DFT results

Calculations on AgInSnSe2S2 (Imma) with DFT-r2SCAN yield a mass density of 5.51 g/cm^3, a formation energy ΔE_cp relative to the most competing phases of 1 meV/atom and a cohesion energy of 3.30 eV/atom.

Calculations on Zr4Ti2TaMoSe16 (C2/m) with r2SCAN+rVV10 yield a mass density of 5.77 g/cm^3, a formation energy ΔE_cp relative to the most competing phases of 51 meV/atom and a cohesion energy of 5.06 eV/atom.

With DFT-r2SCAN, we obtain for NdHoB2N4 (R32) a mass density of 6.92 g/cm^3 and a formation energy ΔE_cp relative to the most competing phases of 33 meV/atom.

Calculations on CaBe8N6 (R-3) with DFT-r2SCAN yield a mass density of 2.56 g/cm^3, a formation energy ΔE_cp relative to the most competing phases of 212 meV/atom and a cohesion energy of 5.11 eV/atom.

Calculations on Sr7Zr(BO3)6 (R-3) with DFT-r2SCAN yield a mass density of 4.11 g/cm^3, a formation energy ΔE_cp relative to the most competing phases of -1 meV/atom and a cohesion energy of 6.45 eV/atom.

With DFT-r2SCAN, we obtain for Hf3NiAl8 (C2/m) a mass density of 6.92 g/cm^3, a formation energy ΔE_cp relative to the most competing phases of 57 meV/atom, a cohesion energy of 4.84 eV/atom and a density of states at the Fermi energy of 0.30 per eV per atom.

With DFT-r2SCAN, we obtain for Ba2Ca2MgSi2N6 (C2/c) a mass density of 4.34 g/cm^3 and a cohesion energy of 4.91 eV/atom.

Calculations on LuUO4 (P4/mmm) with DFT-r2SCAN yield a mass density of 10.72 g/cm^3, a formation energy ΔE_cp relative to the most competing phases of 38 meV/atom and a cohesion energy of 7.26 eV/atom.

Calculations on Sc2GeSe (I41/amd) with DFT-r2SCAN yield a mass density of 4.83 g/cm^3, a formation energy ΔE_cp relative to the most competing phases of -5 meV/atom, a cohesion energy of 5.05 eV/atom and a density of states at the Fermi energy of 0.14 per eV per atom.

With r2SCAN+rVV10, we obtain for Na3Li(C2O4)2 (P1) a mass density of 2.42 g/cm^3, a formation energy ΔE_cp relative to the most competing phases of 38 meV/atom and a cohesion energy of 5.35 eV/atom.

With DFT-r2SCAN, we obtain for ZnSiN2 (Pca21) a mass density of 4.92 g/cm^3, a formation energy ΔE_cp relative to the most competing phases of -202 meV/atom and a cohesion energy of 4.89 eV/atom.

Calculations on CsThSbTe (R3m) with r2SCAN+rVV10 yield a mass density of 6.15 g/cm^3, a formation energy ΔE_cp relative to the most competing phases of 75 meV/atom and a cohesion energy of 4.31 eV/atom.